Calculations on Si–N bond cleavage by aqueous HF2⁻ in the silicon nitride cluster model SiH(OH)2-NHSiH3 (3 extra explicit H2O, [etchant] = 1 M, associative pathway) with PBE0-D3(BJ)/SMD//B3LYP-D4 (remark: this method missed its lab check; ωB97M-V's Si-N barriers are far below those from measured etch rates) yield a Gibbs energy barrier at 25 °C (largest rise from the reactants or any minimum reached first) of 53.2 kJ/mol and a log10 of the Eyring rate per bond in s⁻¹ (25 °C, 1 mol/L of etchant) of 3.5.
With ωB97M-V/C-PCM//B3LYP-D4, we obtain for the aqueous cleavage of the Si-C bond of Si(OH)3-CH=CH2 (a cluster model of a low-k film, as made or after a plasma) by acid hydrolysis with H3O⁺ (3 further explicit waters, etchant at 1 mol/L, direct path with no adduct) (remark: this method missed its lab check; probably too high, as the hydronium must stay beside the bond) a Gibbs energy barrier at 25 °C (largest rise from the reactants or any minimum reached first) of 136.9 kJ/mol and a log10 of the Eyring rate per bond in s⁻¹ (25 °C, 1 mol/L of etchant) of -11.2.